* gaseous Sb(OH)(OiPr), name: hydroxo(isopropoxo)antimony: ωB97M-V//ωB97X-D3(BJ) (remark: not checked against measurements) adiabatic ionization energy 7.01 eV
* gaseous Hf(NHMe)(NMe2)2, name: bis(dimethylamido)(methylamido)hafnium: ωB97M-V//ωB97X-D3(BJ) (remark: not checked against measurements) adiabatic ionization energy 5.30 eV
* gaseous TeMe(NHtBu), name: (tert-butylamido)(methyl)tellurium: B2GP-PLYP-D3(BJ)//ωB97X-D3(BJ) (remark: not checked against measurements; the ion is at best metastable) adiabatic ionization energy 7.07 eV
* gaseous Mo(CO)5(thf), name: pentacarbonyl(tetrahydrofuran)molybdenum: ωB97M-V//ωB97X-D3(BJ) (remark: not checked against measurements; far from the other functionals) adiabatic ionization energy 6.86 eV
* gaseous Te(NEt2)(OH), name: (diethylamido)(hydroxo)tellurium: ωB97M-V//ωB97X-D3(BJ) (remark: not checked against measurements; the ion is at best metastable) adiabatic ionization energy 7.36 eV
* gaseous Cu(nacnac)(OH2), name: aqua(N,N'-dimethyl-2,4-pentanediiminato)copper: PBE0-D3(BJ)//ωB97X-D3(BJ) (remark: not checked against measurements; a structure keeps a stray imaginary mode) adiabatic ionization energy 6.01 eV
* gaseous [AlI3]2, name: aluminium triiodide dimer: CCSD(T)//ωB97X-D3(BJ) (remark: not checked against measurements) adiabatic ionization energy (the cation is rearranged) 8.60 eV, vertical electron affinity 0.67 eV, adiabatic electron affinity (the anion is rearranged) 2.28 eV, anion vertical detachment energy (the anion is rearranged) 4.34 eV
* gaseous Zr(NHMe)(NMe2)2, name: bis(dimethylamido)(methylamido)zirconium: ωB97M-V//ωB97X-D3(BJ) (remark: not checked against measurements) adiabatic ionization energy 5.23 eV
* gaseous BH(NiPr2), name: (diisopropylamido)hydridoboron: ωB97M-V//ωB97X-D3(BJ) (remark: not checked against measurements) adiabatic ionization energy 5.69 eV
* gaseous SbCl2(NHtBu), name: (tert-butylamido)dichloroantimony: PBE0-D3(BJ)//ωB97X-D3(BJ) (remark: not checked against measurements; the ion is at best metastable) adiabatic ionization energy 8.22 eV
* gaseous SbH2(NHtBu), name: (tert-butylamido)dihydridoantimony: r2SCAN-D4//ωB97X-D3(BJ) (remark: not checked against measurements; the ion is at best metastable) adiabatic ionization energy 7.52 eV, adiabatic electron affinity -0.09 eV, anion vertical detachment energy 0.97 eV